Computed values

r2SCAN gives one nitrogen atom introduced into the amorphous Ta75Si25 structure (in one cell, at the most stable site, with nearby atoms Ta 2.12, Ta 2.13, Ta 2.16, Ta 2.17, Ta 2.25, Ta 2.38 Å away) (remark: a most stable site has a host atom moved to another place, and a lower one may have been missed; a learned potential made the glass) a vibrational frequency of N in the fixed host (lowest of three modes) of 406 cm⁻¹, a vibrational frequency of N in the fixed host (middle of three modes) of 546 cm⁻¹ and a vibrational frequency of N in the fixed host (highest of three modes) of 611 cm⁻¹.

rev-vdW-DF2 predicts that atomic nitrogen incorporated interstitially just below the Si-terminated (021) facet of ZrSi2 (axes c < a < b, the most weakly bound atom of an adsorbed layer of 4.9 N atoms/nm² (3 per cell), with the others left on the surface, most stable site 2.58 to 5.16 Å deep) has a vibrational frequency of N in the fixed host (lowest of three modes) of 329 cm⁻¹, a vibrational frequency of N in the fixed host (middle of three modes) of 583 cm⁻¹ and a vibrational frequency of N in the fixed host (highest of three modes) of 740 cm⁻¹.

rev-vdW-DF2 gives interstitial N in the subsurface region of the Si-terminated C49 TiSi2(021) surface (axes a < c < b, the most weakly bound atom of an adsorbed layer of 4.9 N atoms/nm² (4 per cell), with the others left on the surface, most stable site up to 2.37 Å deep) (remark: the real surface would probably be partly covered by its own adatoms) a vibrational frequency of N in the fixed host (lowest of three modes) of 345 cm⁻¹, a vibrational frequency of N in the fixed host (middle of three modes) of 380 cm⁻¹ and a vibrational frequency of N in the fixed host (highest of three modes) of 627 cm⁻¹.

rev-vdW-DF2 gives subsurface interstitial N under the ferromagnetic Co(0001) surface (the most weakly bound atom of an adsorbed layer of 4.2 N atoms/nm² (2 per cell), with the others left on the surface, most stable site up to 2.15 Å deep) a vibrational frequency of N in the fixed host (lowest of three modes) of 532 cm⁻¹, a vibrational frequency of N in the fixed host (middle of three modes) of 580 cm⁻¹ and a vibrational frequency of N in the fixed host (highest of three modes) of 588 cm⁻¹.